crystal	symmetry	system	method	remark	result
WO3	P-421m	+1.5% uniaxial strain along [110]	DFT (r2SCAN)	without LO-TO splitting	highest optical phonon frequency at Γ 1051 1/cm
Cs5RbI6	P-3m1	-	DFT-LDA	-	electron effective mass 0.32 m0